formula  space group  functional  magnetic moment per atom [μB per atom]
FeCo2B  Pnma  r2SCAN  1.4
BaCoIn<sub>6</sub>  P4/mmm, No. 123  r2SCAN  0.0
Ti3Zn2Al  P4/mmm  r2SCAN  0.0
Zr3NbSe8  R-3m  r2SCAN+rVV10  0.0
Sc<sub>5</sub>Mg<sub>4</sub>  I4/mmm, No. 139  r2SCAN  0.0
Tl<sub>2</sub>TaBr<sub>2</sub>Cl<sub>4</sub>  C2/m, No. 12  r2SCAN+rVV10  0.0
La<sub>15</sub>YIn<sub>4</sub>  P4/mmm, No. 123  r2SCAN  0.0
V<sub>6</sub>GaAl<sub>5</sub>  Immm, No. 71  r2SCAN  0.0